DFT results

monoclinic Zr2TiPtSi4 (space group Pm, no. 6), +2% biaxial strain in the (001) plane | PBE | DOS near E_F (about ±0.2 eV) 0.514 states/eV per atom | total energy per atom referenced to zero strain 2.582 meV atom⁻¹ | avg. in-plane stress (+ = tension) 1.269 GPa
rhombohedral Rh4SbAs (space group R-3m, no. 166) | PBEsol | DOS near E_F (about ±0.2 eV) 0.390 states/eV per atom
orthorhombic cobalt tetraphosphide (space group Immm, no. 71) | PBE | DOS near E_F (about ±0.2 eV) 0.482 states/eV per atom
tetragonal MoGeSi (space group P4/mmm, no. 123), -0.75% biaxial strain in the (001) plane | PBE | DOS near E_F (about ±0.2 eV) 0.168 states/eV per atom | total energy per atom referenced to zero strain 2.287 meV atom⁻¹ | avg. in-plane stress (+ = tension) -3.213 GPa